Simulation summary

Crystal, Symmetry, System, Theory, Remark, Result
orthorhombic titanium monosilicide (TiSi), #65, -, PBEsol, -, average volume per atom 14 Å^3/atom
GaBP2, P-4m2, -, revPBE, -, frequency of the lowest Γ-point optical mode (negative values denote imaginary frequencies) 164.9 1/cm
tetragonal PtCoNi6, #123, -, SevenNet-l3i5 (machine-learned potential), -, G_Hill 81.67 GPa; Hill-averaged Young's modulus 219.4 GPa; second-order elastic constant C11 302.7 GPa; second-order elastic constant C12 195.6 GPa; second-order elastic constant C13 199.5 GPa; second-order elastic constant C33 301.2 GPa
tetragonal MgSn3O4, #99, -, PBE+D3(BJ), -, hole conductivity effective mass (directional harmonic mean) 1.090 m_e
vanadium disulfide (VS2), -, isolated sheet, PBE, -, mean 2D Young's modulus 92.58 N/m; maximum atom-resolved spin moment 0.899 μB
tetragonal Hf3Ge2, #127, +1.2% uniaxial strain along [110], r2SCAN, -, mean strain normal to the load axis -0.343 %
HfZrTi2Si4, Pm, -, PET-OMAD-S (machine-learned potential), -, frequency of the lowest Γ-point optical mode (negative values denote imaginary frequencies) 125.7 1/cm
orthorhombic lithium orthotitanate (Li4TiO4), #63, -0.5% uniaxial strain along [001], PBE+U, "doubtful: the k-points may have missed a band edge, or a crossing of bands", m_e* 2.20 m_e
rhombohedral Li2NbBiO6, #146, R3 order with 50% unlike pairs, PBEsol, -, "E_rel (reference: R3 ordering, 46% unlike pairs) 83.78 meV per atom"
trigonal SnGe2Te3, #156, -, PBE, -, average volume per atom 30 Å^3/atom
orthorhombic TaPF, #65, -, MACE-MPA-0 (machine-learned potential), doubtful: it relaxed to a cell whose proportions differ from the given one's by over 8%, average volume per atom 16 Å^3/atom
monoclinic tantala (Ta2O5), #12, -1% biaxial strain in the (100) plane, optB86b-vdW, -, hole conductivity effective mass (directional harmonic mean) 1.276 m_e